{"compound": "low-cristobalite SiO₂(101) (single-silanol coverage: 4.9 nm⁻²)", "system": "band of the rock of CH3 bonded to Si (mixed with the antisymmetric Si-C stretch of CH3 bonded to Si; the 3rd highest in wavenumber of 3 such; 2 modes per cell) at the reacting site before the step O-SiMe3* + AlMe3 → O-AlMe2* + SiMe4 (earlier: SiMe3(NMe2) binds at O-H and loses NMe2 as HNMe2), 1.6 nm² supercell", "method": "rev-vdW-DF2", "remark": "such values missed their lab check in r2SCAN+rVV10; less sure, as it couples to atoms that were held", "harmonic wavenumber (intensity-weighted mean) [cm-1]": 659}